Ni in Fm-3m, no. 225, step running along the [011] direction on the (100) facet, unreconstructed, one layer high, from the vicinal (5 -1 1) surface with terraces 6.1 Å wide by GGA-PBEsol (remark: the same calculation in r2SCAN+rVV10 missed its lab check) => ledge formation energy per edge repeat unit 210 meV, ledge energy per unit length 85.7 meV/Å